Computed values

LaY2In2 [Cmcm]
functional: r2SCAN
La 5d contribution to N(EF) in states per eV per La atom: 1.24
La 4f contribution to N(EF) in states per eV per La atom: 0.10
Y 4d contribution to N(EF) in states per eV per Y atom: 1.02
In 5s contribution to N(EF) in states per eV per In atom: 0.045
In 5p contribution to N(EF) in states per eV per In atom: 0.43

NiIrTe4 [P2/m]
functional: r2SCAN+rVV10
Ni 3d contribution to N(EF) in states per eV per Ni atom: 0.28
Ir 5d contribution to N(EF) in states per eV per Ir atom: 0.23
Te 5s contribution to N(EF) in states per eV per Te atom: 0.012
Te 5p contribution to N(EF) in states per eV per Te atom: 0.33

Sr2MgPt2In3 [Cm]
functional: r2SCAN
Sr 4d contribution to N(EF) in states per eV per Sr atom: 0.35
Pt 5d contribution to N(EF) in states per eV per Pt atom: 0.18
In 5s contribution to N(EF) in states per eV per In atom: 0.050
In 5p contribution to N(EF) in states per eV per In atom: 0.51

VPd8Al2 [C2/m]
functional: r2SCAN
V 3d contribution to N(EF) in states per eV per V atom: 1.34
Pd 4d contribution to N(EF) in states per eV per Pd atom: 0.25
Al 3p contribution to N(EF) in states per eV per Al atom: 0.28

YFe11Si [C2/m]
functional: r2SCAN
Y 4d contribution to N(EF) in states per eV per Y atom: 0.49
Fe 3d contribution to N(EF) in states per eV per Fe atom: 0.59
Si 3p contribution to N(EF) in states per eV per Si atom: 0.29

Sr2Ir4Ge3Sb [P-4m2]
functional: r2SCAN
Sr 4d contribution to N(EF) in states per eV per Sr atom: 0.40
Ir 5d contribution to N(EF) in states per eV per Ir atom: 0.45
Ge 4s contribution to N(EF) in states per eV per Ge atom: 0.044
Ge 4p contribution to N(EF) in states per eV per Ge atom: 0.30
Sb 5s contribution to N(EF) in states per eV per Sb atom: 0.027
Sb 5p contribution to N(EF) in states per eV per Sb atom: 0.47

LaRh [Pnma]
functional: r2SCAN
La 5d contribution to N(EF) in states per eV per La atom: 0.29
La 4f contribution to N(EF) in states per eV per La atom: 0.034
Rh 4d contribution to N(EF) in states per eV per Rh atom: 0.16

La2Cu3 [Cmce]
functional: r2SCAN
La 5d contribution to N(EF) in states per eV per La atom: 1.12
La 4f contribution to N(EF) in states per eV per La atom: 0.12
Cu 3d contribution to N(EF) in states per eV per Cu atom: 0.095

HfPdIn5 [P4/mmm]
functional: r2SCAN
Hf 5d contribution to N(EF) in states per eV per Hf atom: 0.71
Pd 4d contribution to N(EF) in states per eV per Pd atom: 0.16
In 5s contribution to N(EF) in states per eV per In atom: 0.086
In 5p contribution to N(EF) in states per eV per In atom: 0.19

Sc3Ga5 [Cmcm]
functional: r2SCAN
Sc 3d contribution to N(EF) in states per eV per Sc atom: 0.71
Ga 4s contribution to N(EF) in states per eV per Ga atom: 0.029
Ga 4p contribution to N(EF) in states per eV per Ga atom: 0.23

LuCu3Al2 [Cmmm]
functional: r2SCAN
Lu 5d contribution to N(EF) in states per eV per Lu atom: 0.68
Lu 4f contribution to N(EF) in states per eV per Lu atom: 0.002
Cu 3d contribution to N(EF) in states per eV per Cu atom: 0.10
Al 3p contribution to N(EF) in states per eV per Al atom: 0.36

Tl3AgU2Te6 [C2/m]
functional: r2SCAN+rVV10
Tl 6s contribution to N(EF) in states per eV per Tl atom: 0.004
Tl 6p contribution to N(EF) in states per eV per Tl atom: 0.014
Ag 4d contribution to N(EF) in states per eV per Ag atom: 0.008
U 6d contribution to N(EF) in states per eV per U atom: 0.079
U 5f contribution to N(EF) in states per eV per U atom: 0.85
Te 5s contribution to N(EF) in states per eV per Te atom: 0.004

CrNi4 [I4/m]
functional: r2SCAN
Cr 3d contribution to N(EF) in states per eV per Cr atom: 1.14
Ni 3d contribution to N(EF) in states per eV per Ni atom: 1.32

Zr2VMo3 [R-3m]
functional: r2SCAN
Zr 4d contribution to N(EF) in states per eV per Zr atom: 0.56
V 3d contribution to N(EF) in states per eV per V atom: 1.27
Mo 4d contribution to N(EF) in states per eV per Mo atom: 0.38

Sc5ON4 [Immm]
functional: r2SCAN
Sc 3d contribution to N(EF) in states per eV per Sc atom: 0.25
O 2p contribution to N(EF) in states per eV per O atom: 0.023
N 2p contribution to N(EF) in states per eV per N atom: 0.034

YMgAg4Al2 [R-3m]
functional: r2SCAN
Y 4d contribution to N(EF) in states per eV per Y atom: 1.15
Ag 4d contribution to N(EF) in states per eV per Ag atom: 0.066
Al 3p contribution to N(EF) in states per eV per Al atom: 0.62